compound, symmetry, functional, remark, mean atomic volume [Å3/atom]
MgZn2Se2Te, Cmc21, MACE-MPA-0 (machine-learned potential), -, 26.9
Ta2Rh, I4/mcm, DFT-PBEsol, -, 16.7
Cu2RuBr6, R-3, DFT (LDA), doubtful, 21.6
U3Ru2RhSn3, P-6, PET-OMat-S (machine-learned potential), -, 20.9